Task: estimate the transition-state theory on rev-vdW-DF2//r2SCAN+rVV10 result for the reaction C6H4N3* + H2 → benzotriazole + H* at a full inhibitor layer of benzotriazole (bound by benzotriazole + OH* → C6H4N3* + H2O; 3.6 per nm²) on a-Al2O3 with an OH site density of 7.2 sites/nm² (1.11 nm² cell, gas at 10 Pa) (remark: r2SCAN+rVV10 missed its lab check on layers' densities and losses; includes a surface proton's move; one patch of a glass that a learned potential made; other bonds change too; the loss may only thin the layer; the slab has a lower form).
Answer: log10 of the net rate per site in s⁻¹, ignoring competing reactions (150 °C) -16.9, log10 of the net rate per site in s⁻¹, ignoring competing reactions (250 °C) -13.2, log10 of the net rate per site in s⁻¹, ignoring competing reactions (350 °C) -10.7 and log10 of the net rate per site in s⁻¹, ignoring competing reactions (450 °C) -8.9

Q: What does LAK on r2SCAN geometries give for a Zn atom (bonded to 4 O; 3.90 Å from the defect) at interstitial H (charge -1; as H on metal; nearest metals Zn at 1.7 Å, In at 2.0 Å, In at 2.8 Å, In at 3.0 Å and Zn at 3.1 Å) in amorphous In-Ga-Zn oxide (In:Ga:Zn = 5:1:6) (remark: such values missed their lab check; a learned potential made the glass; usually not the lowest form at this charge)?
A: The quadrupole coupling C_Q of ⁶⁷Zn is 9.5 MHz.

Q: What does RPBE//rev-vdW-DF2 give for CHNH adsorbed on Al/Ir-terminated IrAl(110) (remark: the same calculation in rev-vdW-DF2 missed its lab check)?
A: The formation energy (against CH4(g), NH3(g) and H2(g)) is 1.85 eV.

Q: What does RPBE give for the asymmetric 77° grain boundary (-7 1 5)/(0 1 -2) in C54 TiSi2 (with a the shortest axis and c the longest) (remark: not checked against measurements)?
A: The grain boundary energy is 1.46 J/m².

Task: estimate the PBEsol on HSE06 geometries result for a complex of a carbon interstitial and an aluminum substitutional in diamond cubic Si in Fd-3m, #227 (charge 0, spin 1/2, about C2v symmetry, nucleus: Si with 4 Si at 2.33 to 2.36 Å, 3.24 Å from the atom with the most spin, mean of 4 alike).
Answer: net spin on the atom (in its Voronoi cell) 0.035 electrons

Q: What does r2SCAN with semicore states give for a Zn atom (bonded to 4 O at 1.98 to 2.09 Å) in amorphous oxide of Ga and Zn in the atomic ratio 1:1 (defect-free, quenched sample 1) (remark: such values missed their lab check; a learned potential made the glass)?
A: The quadrupole coupling C_Q of ⁶⁷Zn is 7.7 MHz.

Task: estimate the r2SCAN+rVV10 result for w-Al0.75Sc0.25N:B with B at 8.33% of cation sites ((0001) film at -1% biaxial strain, one quasi-random Al32Sc12B4N48 cell, lowest unconstrained path found for polarization reversal in 48 formula units) (remark: not checked against measurements).
Answer: switching barrier 60.7 meV per formula unit

Task: estimate the HSE06 on r2SCAN geometries result for an O atom (bonded to 4 Ga; 3.33 Å from the defect) at an O vacancy (charge 0; the missing O was bonded to 3 Ga; nearest metals Ga at 1.3 Å, Ga at 1.7 Å, Ga at 2.4 Å, Ga at 3.3 Å and Ga at 3.7 Å) in amorphous Ga2O3 (remark: such values missed their lab check; a learned potential made the glass).
Answer: quadrupole coupling C_Q of ¹⁷O 2.40 MHz

Q: What does r2SCAN meta-GGA give for m-HfO2 (P21/c) (clamped to the polar phase's (101) plane at -2% biaxial strain, in its own lowest orientation) (remark: not checked against measurements; the monoclinic phase is strongly distorted)?
A: The computed band gap is 5.14 eV.

Q: What does HSE06-D3(BJ)//r2SCAN+rVV10 give for the reaction O-H* + Ru(C6H6)(chd) → O-Ru(C6H6)(chd·H)* (Ru(C6H6)(chd) = (benzene)(1,3-cyclohexadiene)ruthenium) at a full inhibitor layer of bis(dimethylamino)dimethylsilane (bound by SiMe2(NMe2)2 + H* → SiC4H12N* + C2H7N; 2.1 per nm²) on a-SiO2 with an OH site density of 4.1 sites/nm² (1.45 nm² cell) (remark: not checked against measurements; one patch of a glass that a learned potential made; the slab has a lower form)?
A: The transition-state energy (relative to the separated reactants) is 1.61 eV, the activation barrier (from the adsorbed state) is 2.40 eV, the shift of the transition-state energy by the inhibitor (inhibited less uninhibited surface, each at its best site) is 1.94 eV and the reaction energy (from the separated reactants to the adsorbed products) is 0.81 eV.

Q: What does r2SCAN-D4//ωB97X-D3(BJ) give for OH⁻ formation from gaseous SO2(OH) by electron-induced ion-pair dissociation, leaving SO2⁺ (remark: not checked against measurements)?
A: The thermochemical threshold energy at 0 K is 11.82 eV.

Q: What does RPBE//rev-vdW-DF2 give for the reaction MoCl5* → MoCl4* + Cl* on Mo(110) precovered with 3.6 C2H5 per nm² (1.12 nm² cell) (remark: only an estimate, as no saddle converged; further bonds break past the saddle)?
A: The energy of the transition state relative to the gas-phase reactant is -2.76 eV.

Q: What does DFT (PBEsol) give for polar orthorhombic ZrO2 with Sn substituting for 6.25% of the cations (stress-free, one quasi-random Zr30Sn2O64 cell, uniform polarization reversal with the polar and spacer layers swapping roles) (remark: the same calculation in r2SCAN+rVV10 missed its lab check; another path to the same state is lower; real films switch at far lower fields)?
A: The intrinsic coercive field from the path's steepest slope (forward) is 13.2 MV/cm and the intrinsic coercive field from the path's steepest slope (backward) is 13.3 MV/cm.

Q: What does HSE06 ΔSCF on r2SCAN geometries give for an In atom (neighbours O at 2.04, 2.08, 2.11, 2.14 and 2.19 Å; nearest metal Ga at 2.93 Å; 3.88 Å from the defect) at an O vacancy (charge +2; the missing O was bonded to 1 In and 2 Ga; nearest metals In at 2.1 Å, Ga at 2.6 Å, Ga at 2.7 Å, Ga at 2.8 Å and Zn at 3.0 Å) in non-crystalline InGaZnO4 (remark: not checked against measurements; a learned potential made the glass; includes a lasting rearrangement of the glass; without the cell's charged background, about 0.2 eV higher per unit of positive charge)?
A: The core-level In 3d binding-energy shift (relative to its element's mean in the defect-free film) is -0.15 eV.

Task: estimate the PBE0-D3(BJ) result for the gas-phase reaction ZrCl2(NMe2)2 → ZrCl2(NMe2) + NMe2.
Answer: Zr-N distance to the leaving ligand in the reactant 1.999 Å, total Wiberg-Mayer bond order to the leaving ligand 1.07, relaxed force constant of the bond that breaks 327 N/m, Bader charge on the leaving ligand in the reactant -0.50 e and electronic dissociation energy to unrelaxed fragments 392 kJ/mol

Q: What does rev-vdW-DF2 give for the dissociation of adsorbed Al(N(CH3)2) into adsorbed Al and adsorbed N(CH3)2 on the Al-terminated RuAl(100) surface?
A: The Al-N distance in the transition state (breaking bond) is 3.46 Å, the magnitude of the transition state's imaginary frequency (rigid slab) is 80 cm-1, the net Bader charge on the adsorbate in the transition state is -0.91 e and the zero-point correction to the forward barrier is -0.06 eV.

Task: estimate the PBEsol ΔSCF on r2SCAN+rVV10 geometries result for a surface W atom (bonded to 10 W, and to Si of the adsorbate; 0.1 Å above the adsorbate-free surface's top heavy atom) beside the adsorbed product of the step SiH2Cl2 → SiH2Cl* + Cl* on clean (110) surface of tungsten (coverage 0.88 per nm²) (remark: its lab check passed, but had no case like this; the product may have lower forms).
Answer: core-level W 4f7/2 binding energy (from the Fermi level, calibrated to one measured line) 31.13 eV and core-level W 4f7/2 binding-energy shift (relative to the substrate's own line) -0.26 eV

Task: estimate the r2SCAN+rVV10 result for the tetragonal P42/nmc phase of ZrO2 with Gd (12.5% of cation sites) and Ge (6.25% of cation sites), charge-balanced by vacancies on 3.12% of the O sublattice (stress-free, one quasi-random Zr26Gd4Ge2O62 cell).
Answer: volume per cation site 34.03 Å³

Q: What does PBE0-D3(BJ)//ωB97X-D3(BJ) give for gaseous NbMe2 (name: dimethylniobium) (remark: the doublet is spin-contaminated, so the true gap may differ much)?
A: The electronic energy of the doublet relative to the quartet is 0.42 eV.

Q: What does transition-state theory on r2SCAN+rVV10 give for one CO2 molecule in p-OSG (SiCOH) with 2 CH3 per 3 Si (cell composition Si27C18O45H54) (at one cell's bottleneck, centred 2.68 Å from the nearest atom of the undisturbed glass, closest contact C to H 2.72 Å) (remark: not checked against measurements; the glass is a bond-switching model; may hold only below about 10^5 Pa; a lower path may be missing; uncertain by an order of magnitude or more; a real film may be far more permeable)?
A: The log10 of the permeability in mol/(m s Pa) (that cell's, dilute gas, 25 °C) is -10.9.

Task: estimate the G₀W₀@r2SCAN + r2SCAN relaxation energies result for interstitial Ru in zinc-blende ZnSe in F-43m (remark: a lower state may be missing; less sure for a partly filled d or f shell; the host's gap may be too narrow; not converged with the cell's size; not checked against measurements).
Answer: transition level above valence band (+2/+1) 1.18 eV

Task: estimate the HSE06-D3(BJ)//r2SCAN+rVV10 result for the reaction [C4H8O]H* + MoO2Cl2 → [C4H8O]MoO2Cl* + HCl at a full inhibitor layer of butanal (bound by butanal + H* → C4H9O*; 3.0 per nm²) on hydroxylated m-ZrO2(-111), bridging OH coverage 4.5 nm⁻² (1.33 nm² cell) (remark: not checked against measurements).
Answer: transition-state energy (relative to the separated reactants) -1.10 eV, activation barrier (from the adsorbed state) 0.34 eV, reaction energy (from the separated reactants to the adsorbed products) -1.78 eV and reaction energy (from the separated reactants to the separated products) -1.40 eV

Q: What does DFT (PBEsol) give for the Al-terminated θ-CuAl2(110) / 3.3 Cl atoms per nm² / Al2-terminated θ-CuAl2(110) junction (listed from the bottom up, close-packed rows parallel) (remark: the same calculation in r2SCAN missed its lab check; an idealized interface; the parted faces rebuild; a lower structure may exist)?
A: The work of separation (at the weakest cut) is 1.36 J/m².

Task: estimate the r2SCAN-D4//PBE0-D3(BJ) result for the gas-phase reaction RhCp(CO)2 → RhCp(CO) + CO (remark: not checked against measurements; the program warned about an electronic state; a ground state's spin is unsure).
Answer: reaction enthalpy at 298 K 252.9 kJ/mol

Task: estimate the harmonic transition-state theory on rev-vdW-DF2 result for the reaction O2* → 2 O* on Ru(0001) precovered with 2.9 tmm per nm² (1.02 nm² cell, tmm: trimethylenemethane) (remark: this method missed its lab check on clean surfaces' barriers; any barrier to entering the layer is left out; no saddle, as the path falls straight to the products).
Answer: log10 of the reaction probability per collision from the gas (300 °C, if the layer doesn't block it) 0.0

Q: What does PBEsol on r2SCAN+rVV10 geometries give for tetragonal (P4mm) PbTiO3(001) sandwiched between SrO-terminated SrRuO3(001) electrodes under short-circuit conditions (17 cation planes thick, ending in TiO2, cubic perovskite SrRuO3 strained to fit the film, abrupt single-domain model, with Zr in place of all the outermost cations at its top interface, polarized away from the top interface) (remark: not checked against measurements; sensitive to spin; carriers spilled into the film in r2SCAN+rVV10, so barriers and fields reflect a pinned band edge, not the interface)?
A: The out-of-plane electric field in the film (negative if it opposes the polarization) is -3.3 MV/cm.

Q: What does r2SCAN meta-GGA give for copper on the nitrogen site in tungsten nitride (WN) in Pm-3m, #221 (rich limits set by the pure elements or spontaneous vacancies, ignoring other compounds) (remark: not checked against measurements)?
A: The solution energy (W-rich, Cu from bulk Cu) is 2.44 eV and the solution energy (N-rich, Cu from bulk Cu) is 3.40 eV.

Q: What does r2SCAN-D4//PBE0-D3(BJ) give for the gas-phase reaction SnH3Br → SnH2Br + H?
A: The bond dissociation enthalpy at 298 K is 295.6 kJ/mol.

Task: estimate the transition-state theory on optB88-vdW//r2SCAN+rVV10 result for tetrakis(dimethylamido)molybdenum adsorbed on a full inhibitor layer of acetylacetone (enol) (bound by Hacac → C5H7O2* + ½ H2; 3.4 per nm²) on bare TiN(100) (1.78 nm² cell, gas at 10 Pa) (remark: not checked against measurements; its electronic state is in doubt; with estimated vibrations).
Answer: log10 of the equilibrium fractional coverage by the intact molecule, ignoring reactions (250 °C) -8.4

Q: What does PBE0-D3(BJ) give for gaseous SbMe2(OH)?
A: The dipole moment is 1.26 D, the HOMO energy is -6.73 eV, the computed HOMO-LUMO gap is 6.02 eV, the zero-point energy is 224.3 kJ/mol, the standard entropy at 298 K is 359 J/(mol K) and the harmonic wavenumber of the strongest infrared band is 914 cm-1.

Q: What does LAK on r2SCAN geometries give for a Zn atom (neighbours O at 1.97, 1.99 and 2.01 Å; H at 1.67 Å; nearest metal Zn at 3.00 Å; 1.67 Å from the defect) at interstitial H (charge 0; as H on metal; nearest metals Zn at 1.7 Å, Zn at 1.7 Å, In at 2.8 Å, Zn at 3.0 Å and In at 3.0 Å) in amorphous oxide of In and Zn in the atomic ratio 1:5 (remark: a learned potential made the glass; the structure isn't a minimum in HSE06; the isotropic part lacks core polarization; this form is never the stable one in HSE06)?
A: The isotropic ⁶⁷Zn hyperfine coupling is -18.1 MHz, the principal ⁶⁷Zn hyperfine value (smallest in size) is -11.2 MHz, the principal ⁶⁷Zn hyperfine value (middle in size) is -18.2 MHz and the principal ⁶⁷Zn hyperfine value (largest in size) is -24.8 MHz.

Q: What does HSE06 hybrid DFT give for Mg on Ga's site next to a vacancy of Ga in wurtzite GaN in P63mc (charge -1, spin 3/2, about C1 symmetry, nucleus: Ga with 4 N at 1.93 to 1.95 Å, 3.85 Å from the atom with the most spin) (remark: the isotropic part lacks core polarization)?
A: The principal ⁶⁹Ga hyperfine value (smallest in size) is -32.3 MHz, the principal ⁶⁹Ga hyperfine value (middle in size) is -32.9 MHz and the principal ⁶⁹Ga hyperfine value (largest in size) is -33.9 MHz.